According to HSE06, Mn on Ga's site next to interstitial F in wurtzite GaN [P63mc] (charge 0, spin 3/2, about Cs symmetry, nucleus: Ga with 4 N at 1.95 to 2.05 Å and 1 F at 2.04 Å, 3.15 Å from the atom with the most spin, mean of 2 alike) has an e²qQ/h for ⁶⁹Ga of 13.6 MHz, a η_EFG of 0.61, a net spin within the atom's Voronoi cell of 0.007 electrons, a s-projected spin magnetization within the atom's PAW sphere of 0.003 electrons and a p contribution to the site's PAW-sphere spin magnetisation of 0.006 electrons. At the DD-PBE0 on HSE06 geometries level, the (Be_{Ga}–C_{O}) defect complex in β-Ga₂O₃ (charge 0, spin 1/2, on the Ga site with 4 O at a mean 1.84 Å and the O site with 3 Ga at a mean 1.87 Å, about C1 symmetry, nucleus: Ga with 4 O at 1.92 to 2.19 Å and 1 C at 1.99 Å, 1.99 Å from the atom with the most spin) (remark: this charge is never the stable one) shows an e²qQ/h for ⁶⁹Ga of -45.5 MHz and a net spin within the atom's Voronoi cell of 0.005 electrons.